SnCdCu2Te4 in I-42m, #121, +2.25% uniaxial strain along [100] | DFT (PBEsol) | frequency of the lowest Γ-point optical mode (negative values denote imaginary frequencies): 41.55 cm⁻¹
Sr3NF3 in Pm-3m, #221 | DFT (r2SCAN) | frequency of the lowest Γ-point optical mode (negative values denote imaginary frequencies): 90.03 cm⁻¹ | average lattice thermal conductivity at 300 K: 5.566 W m⁻¹ K⁻¹ | isotropic average of the lattice thermal conductivity tensor at 300 K in the absence of isotopic disorder: 5.577 W m⁻¹ K⁻¹
L12 Ni3Ge, +1.6% uniaxial strain along [111] | PET-OMat-S (machine-learned potential) | frequency of the lowest Γ-point optical mode (negative values denote imaginary frequencies): 154.8 cm⁻¹
NaCuSe in Cmcm, at 2 GPa | DFT (PBEsol) | frequency of the lowest Γ-point optical mode (negative values denote imaginary frequencies): 38.62 cm⁻¹ | mean electronic dielectric constant ε∞: 7.088 | isotropically averaged refractive index n(λ → ∞): 2.662
Tl4LiF5 in I4/m, #87 | SevenNet-0+D3(BJ) (machine-learned potential) | frequency of the lowest Γ-point optical mode (negative values denote imaginary frequencies): 36.63 cm⁻¹
chalcopyrite copper aluminum ditelluride, -1.5% biaxial strain in the (100) plane | MACE-MPA-0+D3(BJ) (machine-learned potential) | frequency of the lowest Γ-point optical mode (negative values denote imaginary frequencies): 51.63 cm⁻¹
NiSrSi in P4/nmm, #129 | CHGNet 0.3.0 (machine-learned potential) (remark: doubtful: it relaxed to a cell whose proportions differ from the given one's by over 8%) | frequency of the lowest Γ-point optical mode (negative values denote imaginary frequencies): -102.3 cm⁻¹
quaternary Heusler AlNiCoMn | hybrid DFT (HSE06) | frequency of the lowest Γ-point optical mode (negative values denote imaginary frequencies): 226.9 cm⁻¹
delafossite copper indium oxide in R-3m, #166, +3.6% shear strain between [11-20] and [1-100] | DFT (PBEsol) | frequency of the lowest Γ-point optical mode (negative values denote imaginary frequencies): 124.7 cm⁻¹
TlIrNbLi in F-43m, #216 | BEEF-vdW | frequency of the lowest Γ-point optical mode (negative values denote imaginary frequencies): 141.1 cm⁻¹
SnNiF6 in R-3, #148, at 10 GPa | DFT (r2SCAN) | frequency of the lowest Γ-point optical mode (negative values denote imaginary frequencies): 152.0 cm⁻¹
ordered ZnS0.75Se0.25 in P3m1, #156 | DFT (PBEsol) | frequency of the lowest Γ-point optical mode (negative values denote imaginary frequencies): 45.86 cm⁻¹ | average lattice thermal conductivity at 300 K: 18.27 W m⁻¹ K⁻¹ | lattice contribution to the thermal conductivity normal to the c axis at 300 K: 19.64 W m⁻¹ K⁻¹ | c-axis phonon thermal conductivity κph at T = 300 K: 15.55 W m⁻¹ K⁻¹ | isotropic average of the lattice thermal conductivity tensor at 300 K in the absence of isotopic disorder: 19.32 W m⁻¹ K⁻¹
Pb3Lu6O2 in I4/mmm, #139 | hybrid DFT (HSE06) | frequency of the lowest Γ-point optical mode (negative values denote imaginary frequencies): 38.05 cm⁻¹
stannite copper cadmium tin selenide, +3% uniaxial strain along [001] | DFT (r2SCAN) | frequency of the lowest Γ-point optical mode (negative values denote imaginary frequencies): 49.54 cm⁻¹
Ta2ZrC in Cmmm, #65, +2% biaxial strain in the (001) plane, other dimensions held | hybrid DFT (HSE06) | frequency of the lowest Γ-point optical mode (negative values denote imaginary frequencies): 119.1 cm⁻¹
RuNbSi in P-6m2, #187, +3% biaxial strain in the (10-10) plane | rev-vdW-DF2 | frequency of the lowest Γ-point optical mode (negative values denote imaginary frequencies): 116.0 cm⁻¹